r²SCAN run on Be2GeO4 [I-4, tetragonal] finished: bulk modulus B_0 = 148 GPa
r²SCAN run on layered perovskite calcium pyroniobate [P21, monoclinic] (remark: without LO-TO splitting) finished: maximum zone-center phonon frequency (no LO-TO splitting) = 874 1/cm
r2SCAN with independent particles and HSE06's gap run on Hg5S4O14 [C2, monoclinic], gap: HSE06, wavelength: 589, thickness: 500 finished: polarization anisotropy of the absorption onset = 0.50 eV, linear absorption coefficient at a wavelength of 589 nm = 0.00 per μm, photovoltaic efficiency limit for an absorber thickness of 500 nm = 1.3 %, IPA optical dielectric constant = 3.82
HSE06 run on Ta3BiSe6 [P63/mcm, hexagonal] (remark: without spin-orbit coupling) finished: calculated E_g = 0.23 eV
r²SCAN run on Ag7Ru6Ge2Si3 [P4/mmm, tetragonal], spin-orbit: if heavy finished: r2SCAN resistivity of a square wire of width 8 nm at 300 K, including any spin-orbit correction = 15.3 μΩ-cm
r2SCAN+U run on RhVO4 (rhodium orthovanadate) [Pnc2, orthorhombic] finished: G = 89 GPa, Young modulus = 234 GPa
r2SCAN+rVV10 run on MgSnN2 (magnesium tin nitride) [P-4m2, tetragonal] finished: ΔH_f = -0.54 eV atom⁻¹
HSE06 run on Zr3O3N2 [Cmcm, orthorhombic] finished: calculated direct band gap = 4.24 eV, density = 5.11 g cm⁻³, energy relative to competing phases = -12 meV atom⁻¹